C2 Si1 Ti1 (R3m, rhombohedral) | DFT-LDA | formation energy from the elements -0.1 eV atom⁻¹